Calculated properties

## Cu3MnSe2S2 in Cmm2, no. 35
BEEF-vdW results
magnetic moment: 0.25 μ_B/atom